Computed values

When TaPtF₆ in No. 12 (-3.6% biaxial strain in the (100) plane) is calculated with rev-vdW-DF2, the volume is 15 Å³ per atom.
We ran PET-OMat-S (machine-learned potential) on CoPtSi4 in P4/mmm and found that its lowest optical phonon at the zone centre (negative if imaginary) is 120.8 cm⁻¹.
We ran vdW-DF2 on SbB₂NAs₂ in No. 44 and found that its density of states within about 0.2 eV of the Fermi level is 0.241 states/eV per atom.
When Ni₃CoMgO₈ in No. 166 is calculated with WC, the density of states within about 0.4 eV of the Fermi level is 0.689 states/eV per atom.
When Ni₅Pt₂Co in No. 139 (-0.75% uniaxial strain along [001]) is calculated with OFR2, the net magnetic moment is 0.7 μB per atom.
We ran DFT-PBEsol on AlNb₅HfN₇ in No. 107 and found that its volume is 10 Å³ per atom.
When HgCd₄STe₄ in No. 160 is calculated with DFT (LDA), the volume is 32 Å³ per atom.
We ran DFT-PBEsol on Rh₅Ta₃ in No. 65 (+1.2% biaxial strain in the (010) plane) and found that its volume is 15 Å³ per atom.
We ran LAK on LaBaPSe in No. 160 (on the lattice of SrLaPSe) and found that its hole mass (harmonic mean over directions) is 0.847 m_e.
When C₁₀H₁₀Cl₂CdN₆O₂ in No. 2 is calculated with r2SCANh, the computed band gap is 3.7 eV.
We ran DFT-PBEsol on In₄Au in No. 88 and found that its density of states within about 0.2 eV of the Fermi level is 0.410 states/eV per atom.
When Ga₂Ba₃Ge₂ in No. 71 (-2.4% biaxial strain in the (001) plane) is calculated with DFT-PBEsol, the density of states within about 0.2 eV of the Fermi level is 0.510 states/eV per atom, the energy relative to the unstrained cell is 8.836 meV/atom and the mean in-plane stress, positive in tension is -1.936 GPa.
We ran PBEsol+SOC on MoNiF₆ in No. 148 and found that its net magnetic moment is 0.0 μB per atom.
When AlY₄LaO₉ in No. 8 is calculated with TASK, the mean electron effective mass is 1.31 electron masses.
When HfOI2 in R3m (at 0.5 GPa) is calculated with HSE06+D3, the lattice constant a is 3.676 Å, the lattice constant c is 24.08 Å, the density is 7.925 g/cm³, the mean distance to the nearest neighbour is 2.598 Å, the shortest distance from O to its first shell of neighbours is 2.122 Å and the longest distance from O to its first shell of neighbours is 2.122 Å.
When ZnCu3S4 in P-43m is calculated with vdW-DF3-opt1, the density of states within about 0.2 eV of the Fermi level is 0.649 states/eV per atom.